First-principles data

The (11-20) surface of AlSnS2 [R-3m] (3.5 Å film) was studied in DFT-PBEsol (remark: doubtful), where its vacuum work function equals 4.90 eV.

Within DFT-PBEsol, an As dopant on a Se site (site 2 of 4) in a sheet of WMo2Se4Te2 (site fraction 1/12) (remark: doubtful) is found to have a vacuum work function of 5.44 eV.